First-principles data

* orthorhombic gadolinium telluride (Gd₂Te₃) (Pnma): GGA-PBEsol magnetic moment per atom 2.80 μB per atom